Simulation summary

Calculations on KMo5O13 (space group P21, no. 4) with r2SCAN+U yield a square root of the a-axis mean-square displacement of O at 298 K of 0.086 Å, an rms displacement u_rms of O along [010] at T = 298 K of 0.084 Å and a root-mean-square displacement of oxygen along the c axis at 298 K of 0.086 Å. With r2SCAN+U, we obtain for Sr2MnHfO6 (space group C2/m, no. 12) a square root of the a-axis mean-square displacement of Sr at 298 K of 0.080 Å, an rms displacement u_rms of Sr along [010] at T = 298 K of 0.083 Å, a root-mean-square displacement of strontium along the c axis at 298 K of 0.079 Å, a square root of the a-axis mean-square displacement of Mn at 298 K of 0.051 Å, an rms displacement u_rms of Mn along [010] at T = 298 K of 0.050 Å and a root-mean-square displacement of manganese along the c axis at 298 K of 0.050 Å. Calculations on BaZnO2 (space group Cmcm) with DFT-r2SCAN yield a square root of the a-axis mean-square displacement of O at 298 K of 0.090 Å, an rms displacement u_rms of O along [010] at T = 298 K of 0.091 Å and a root-mean-square displacement of oxygen along the c axis at 298 K of 0.107 Å. Calculations on CeCr(BO3)2 (space group R-3, no. 148) with r2SCAN+U yield a root-mean-square displacement of cerium along the c axis at 298 K of 0.072 Å, an rms thermal displacement of Ce atoms normal to the c axis at 298 K of 0.087 Å, a root-mean-square displacement of chromium along the c axis at 298 K of 0.068 Å, an rms thermal displacement of Cr atoms normal to the c axis at 298 K of 0.059 Å, a root-mean-square displacement of boron along the c axis at 298 K of 0.080 Å and an rms thermal displacement of B atoms normal to the c axis at 298 K of 0.070 Å. With DFT-r2SCAN, we obtain for Na3GaF6 (space group P21/c, no. 14) a square root of the a-axis mean-square displacement of F at 298 K of 0.126 Å, an rms displacement u_rms of F along [010] at T = 298 K of 0.122 Å and a root-mean-square displacement of fluorine along the c axis at 298 K of 0.131 Å. Calculations on ZnCrP2O7 (space group P-1, no. 2) with r2SCAN+U yield a square root of the a-axis mean-square displacement of P at 298 K of 0.071 Å, an rms displacement u_rms of P along [010] at T = 298 K of 0.063 Å, a root-mean-square displacement of phosphorus along the c axis at 298 K of 0.072 Å, a square root of the a-axis mean-square displacement of O at 298 K of 0.094 Å, an rms displacement u_rms of O along [010] at T = 298 K of 0.089 Å and a root-mean-square displacement of oxygen along the c axis at 298 K of 0.101 Å. With DFT-r2SCAN, we obtain for otavite (CdCO3) (space group R-3c, no. 167) a root-mean-square displacement of cadmium along the c axis at 298 K of 0.091 Å, an rms thermal displacement of Cd atoms normal to the c axis at 298 K of 0.087 Å, a root-mean-square displacement of carbon along the c axis at 298 K of 0.094 Å, an rms thermal displacement of C atoms normal to the c axis at 298 K of 0.083 Å, a root-mean-square displacement of oxygen along the c axis at 298 K of 0.124 Å and an rms thermal displacement of O atoms normal to the c axis at 298 K of 0.098 Å. With DFT-r2SCAN, we obtain for Sc2IrO6 (space group P42/mnm, no. 136) a root-mean-square displacement of scandium along the c axis at 298 K of 0.060 Å, an rms thermal displacement of Sc atoms normal to the c axis at 298 K of 0.074 Å, a root-mean-square displacement of iridium along the c axis at 298 K of 0.048 Å, an rms thermal displacement of Ir atoms normal to the c axis at 298 K of 0.053 Å, a root-mean-square displacement of oxygen along the c axis at 298 K of 0.071 Å and an rms thermal displacement of O atoms normal to the c axis at 298 K of 0.082 Å. With DFT-r2SCAN, we obtain for Sr2Sb2O5 (space group Pnma, no. 62) a square root of the a-axis mean-square displacement of Sr at 298 K of 0.110 Å, an rms displacement u_rms of Sr along [010] at T = 298 K of 0.085 Å, a root-mean-square displacement of strontium along the c axis at 298 K of 0.087 Å, a square root of the a-axis mean-square displacement of Sb at 298 K of 0.095 Å, an rms displacement u_rms of Sb along [010] at T = 298 K of 0.091 Å and a root-mean-square displacement of antimony along the c axis at 298 K of 0.087 Å. With r2SCAN+U, we obtain for ErCoO3 (space group Pnma, no. 62) a square root of the a-axis mean-square displacement of Er at 298 K of 0.056 Å, an rms displacement u_rms of Er along [010] at T = 298 K of 0.059 Å, a root-mean-square displacement of erbium along the c axis at 298 K of 0.061 Å, a square root of the a-axis mean-square displacement of Co at 298 K of 0.049 Å, an rms displacement u_rms of Co along [010] at T = 298 K of 0.048 Å and a root-mean-square displacement of cobalt along the c axis at 298 K of 0.050 Å. Calculations on MnTiO4 (space group P21/c, no. 14) with r2SCAN+U yield a square root of the a-axis mean-square displacement of Mn at 298 K of 0.052 Å, an rms displacement u_rms of Mn along [010] at T = 298 K of 0.054 Å, a root-mean-square displacement of manganese along the c axis at 298 K of 0.053 Å, a square root of the a-axis mean-square displacement of Ti at 298 K of 0.067 Å, an rms displacement u_rms of Ti along [010] at T = 298 K of 0.069 Å and a root-mean-square displacement of titanium along the c axis at 298 K of 0.066 Å. Calculations on LiGdCl4 (space group I41/a, no. 88) with DFT-r2SCAN yield a root-mean-square displacement of lithium along the c axis at 298 K of 0.183 Å, an rms thermal displacement of Li atoms normal to the c axis at 298 K of 0.139 Å, a root-mean-square displacement of gadolinium along the c axis at 298 K of 0.101 Å, an rms thermal displacement of Gd atoms normal to the c axis at 298 K of 0.112 Å, a root-mean-square displacement of chlorine along the c axis at 298 K of 0.130 Å and an rms thermal displacement of Cl atoms normal to the c axis at 298 K of 0.138 Å.